Crystal; Space group; Method; Result
MnIr2Ga4; R-3m; PBEsol+DMFT; "long-time d-shell moment in the paramagnet (maximum over sites) 3.112 μB; max. d-shell μ_inst 3.341 μB"
intermetallic Ti3Co3IrAl; C2221; HSE06; volume 13.6 Å³ per atom